derived from AMSET without the carriers' screening of phonons (r²SCAN's bands fitted to HSE06's, with spin-orbit coupling), and from the phonons' Boltzmann equation (r²SCAN+rVV10) predicts that YCu2ScTe4 (P3m1, No. 156) (temperature: 300) has a peak p-type ZT at room temperature with the calculated lattice thermal conductivity of 0.064.